| Compound | System | Theory | Shortest interfacial As-Co bond, adsorbate As to substrate Co [Å] | Maximum change in As–H bond length upon adsorption [Å] |
|---|---|---|---|---|
| AsH$_3$ adsorbed on a bare CoSi$_2$(111) slab with a Si-Co-Si surface trilayer | molecular adsorbate, areal density 0.91 nm⁻² | r2SCAN+rVV10 | 2.29 | -0.006 |